First-principles data

ZrTaW2Si2 [Fmm2] by PET-OMat-S (machine-learned potential) => atomic volume 15.9 Å³ per atom
ordered Sc0.5Ga0.25Al0.25N [P2/m], under uniaxial strain of +2% in the [100] direction by PET-OMat-S (machine-learned potential) => atomic volume 10.4 Å³ per atom
211 MAX phase V2AlC, under uniaxial strain of +4.5% in the [1-100] direction by PET-MAD-S 1.6 (machine-learned potential) => atomic volume 12.2 Å³ per atom
PtSiS [Pca21], P = 15 GPa by GGA-PBEsol => atomic volume 14.8 Å³ per atom